Computed values

When an O vacancy near the interface of amorphous HfO2 on amorphous In3GaZn2O8 (2.9 Å into the amorphous In3GaZn2O8 from interface 1, at a site bonded to 2 Ga + 2 In) is calculated with HSE06 hybrid DFT (remark: one site in one model; one charge is only metastable; the glass itself may hold the carrier; includes a wider rearrangement of the stack; not converged with the cell's size; a charge may be bound only by the small cell; a lower structure may be missing; this method missed its lab check), the trap energy ET − EV for the +2/+1 transition, with respect to the a-In3GaZn2O8 valence band is 2.88 eV, the CTL (+2/+1) depth below the a-In3GaZn2O8 CBM is -0.62 eV, the trap energy ET − EV for the +2/+1 transition, with respect to the a-HfO2 valence band is 3.18 eV and the CTL (+2/+1) depth below the a-HfO2 CBM is 2.38 eV.
When oxygen vacancy with incorporated sulfur near the interface between amorphous Al2O3 and the amorphous In3GaZn2O8 beneath it (d_int = 0.4 Å (in a-In3GaZn2O8, from interface #1)) is calculated with HSE06 hybrid DFT (remark: one site in one model; the glass itself may hold the carrier; the passivant doesn't stay bonded at the defect; includes a wider rearrangement of the stack; an unsure charge correction; this method missed its lab check), the trap energy ET − EV for the +4/+2 transition, with respect to the a-In3GaZn2O8 valence band is 2.04 eV and the trap energy ET − EV for the +4/0 transition, with respect to the a-In3GaZn2O8 valence band is 2.04 eV.